formula; space group; system; theory; result
(101̄0) Ti₃Pd₃Ge₂Si surface; No. 189; film thickness 22.6 Å; r2SCAN+D3(BJ)+SOC; electron work function 3.7 eV
(112̄0) Na₄HgP₂ surface; No. 166; film thickness 7.5 Å; DFT-PBEsol; electron affinity 3.0 eV